Computed values

LuIn3 (Pm-3m); WC (remark: doubtful); mean Fermi velocity: 7.455 10⁵ m/s
TiCd (No. 166); MACE-MPA-0 (machine-learned potential); formation energy: 0.1 eV per atom
LuCo2SnGe (No. 107); DFT-PBE; density of states within about 0.2 eV of the Fermi level: 0.581 states/eV per atom
CuPt-ordered InAlP2 (R3m), +2.25% uniaxial strain along [11-20]; GFN1-xTB (tight binding); energy relative to the unstrained cell: 2.908 meV/atom; uniaxial stress, positive in tension: 1.741 GPa
SnSi3 (No. 51), +4.5% uniaxial strain along [010]; DFT-PBE; longest distance from Si to its first shell of neighbours: 2.605 Å; mean transverse strain: -1.304 %
MoAs (No. 194); DFT-PBE; formation energy: -0.2 eV per atom
HfSn2Se6, sheet, -0.75% biaxial strain in its plane; revPBE; ionization potential: 5.6 eV
Ge3SiC2 (No. 156); r2SCAN+rVV10; calculated band gap: 0.0 eV
CuGaW2O8 (No. 3); DFT-PBEsol; shortest distance from Cu to its first shell of neighbours: 2.045 Å; longest distance from Cu to its first shell of neighbours: 2.182 Å
cubic Rb2S; HSE06@PBE; calculated smallest direct gap: 3.248 eV
BaCaF2Cl2 (R3m); PBE+D3; volume: 23 Å³ per atom
Ba2Fe7Cd3O14 (C2/m); DFT-r2SCAN; net magnetic moment: 0.0 μB per atom
W3Mo2 (No. 69); DFT-PBE; density of states within about 0.2 eV of the Fermi level: 0.507 states/eV per atom
Mg2LiPd3In2 (No. 115); DFT-PBE; density: 7.279 g/cm³; mean distance to the nearest neighbour: 2.800 Å; lattice constant a: 4.609 Å; lattice constant c: 6.490 Å; mean distance from the Pd site to its 8 nearest neighbours: 2.813 Å
ScY2N3 (No. 164), on the lattice of GdY2N3; DFT-PBEsol; mean distance to the nearest neighbour: 2.426 Å; mean distance from the Sc site to its 6 nearest neighbours: 2.387 Å
WS2, isolated sheet; DFT-r2SCAN (remark: without LO-TO splitting); highest zone-center phonon frequency: 436 cm⁻¹